First-principles data

SrCaAl2O5 (space group Cm, monoclinic) by LDA (remark: doubtful: it includes the strain energy of another functional's geometry) → energy of mixing from Ca2Al2O5 and Sr2Al2O5 in the Ima2 structure 14.81 meV/atom